Simulation summary

Q: What does PET-OMAD-S (machine-learned potential) give for cubic AlLaO3 (No. 221) (+2% biaxial strain in the (111) plane)?
A: The energy relative to the unstrained structure is 12.05 meV per atom and the direction-averaged in-plane stress σip (positive for tension) is 8.509 GPa.

Q: What does EAM (force field) give for NiAl2 (P21/m) (+3.38% shear strain between [100] and [010])?
A: The energy relative to the unstrained structure is 2.909 meV per atom and the shearing stress is 2.051 GPa.

Task: estimate the PET-OMat-S (machine-learned potential) result for AlSrLi3Te4 (No. 215) (+2% biaxial strain in the (001) plane).
Answer: energy relative to the unstrained structure 3.695 meV per atom and direction-averaged in-plane stress σip (positive for tension) 0.911 GPa

Task: estimate the SevenNet-l3i5 (machine-learned potential) result for WMoO6 (P21) (+2% uniaxial strain along [100]).
Answer: energy relative to the unstrained structure 1.719 meV per atom and stress along the uniaxial loading direction (positive for tension) 1.823 GPa

Q: What does PET-OMat-S (machine-learned potential) give for Hf3ZrSi4 (No. 6) (+2.4% biaxial strain in the (001) plane)?
A: The energy relative to the unstrained structure is 15.42 meV per atom and the direction-averaged in-plane stress σip (positive for tension) is 5.872 GPa.

Q: What does DFT-PBEsol give for TiHfO4 (No. 4) (-0.8% biaxial strain in the (001) plane)?
A: The energy relative to the unstrained structure is 1.927 meV per atom and the direction-averaged in-plane stress σip (positive for tension) is -3.436 GPa.

Q: What does PET-OMat-S (machine-learned potential) give for HfTiSi4 (Amm2) (+1.5% biaxial strain in the (001) plane)?
A: The energy relative to the unstrained structure is 6.080 meV per atom and the direction-averaged in-plane stress σip (positive for tension) is 4.111 GPa.

Task: estimate the SevenNet-0+D3(BJ) (machine-learned potential) result for In2BiSbTe6 (No. 160) (+2% biaxial strain in the (001) plane).
Answer: energy relative to the unstrained structure 3.824 meV per atom and direction-averaged in-plane stress σip (positive for tension) 0.957 GPa